First-principles data

Crystal; Space group; Theory; Remark; Result
tetragonal Nb2IrPt5 intermetallic; I4/mmm, tetragonal; HSE12s; -; lowest optical phonon at the zone centre (negative if imaginary) 61.38 cm⁻¹
monoclinic Ba2CaAl2As4 (barium calcium aluminum arsenide); C2/m, monoclinic; DFT-PBEsol; without LO-TO splitting; highest zone-center phonon 372 cm⁻¹